## orthorhombic La₂GeO₂S₃ [Pnma]
r²SCAN results
electrons per atom (filled shells, La 5d): 1.3
band centre from the valence band top (filled shells, La 5d): -2.31 eV
electrons per atom (filled shells, La 4f): 0.2
band centre from the valence band top (filled shells, La 4f): -1.44 eV
electrons per atom (filled shells, Ge 4s): 1.2
band centre from the valence band top (filled shells, Ge 4s): -9.78 eV